Calculated properties

Hf2Zr2N3 in I4/mmm by r2SCAN => ρab (phonon-limited, 300 K) 46.89 uOhm cm, phonon contribution to the c-axis resistivity at room temperature 39.72 uOhm cm, λep 0.822, electronic mean free path ℓ at room temperature 3.883 nm
Ga2Sc2AlN5 in No. 166 by PBEsol => εs 47.3